Crystal & System & Method & d(Mn-S) of the new bond, product [Å] \\
\hline
α-cristobalite SiO2(101) with 4.9 single Si-OH groups per nm² & reaction O-Mn(iPr-amd)* + H2S → O-Mn(SH)* + HiPr-amd (co-reactant's ligand exchange; following O-H* + Mn(iPr-amd)2 → O-Mn(iPr-amd)* + HiPr-amd; the grafted Mn is bonded to one O and one OH of the surface; iPr-amd = N,N'-diisopropylacetamidinato), 1.63 nm² cell & r²SCAN+rVV10 & 2.30 \\